Simulation summary

1. Ba2Pt4Zn3Sn in P-4m2: r²SCAN ε″ (interband, 3 eV) 9.7, ε″ (interband, 5 eV) 5.1
2. RhIn₂Sn in Cmcm: r²SCAN average Rh Bader charge -0.91 e, average In Bader charge 0.27 e, average Sn Bader charge 0.37 e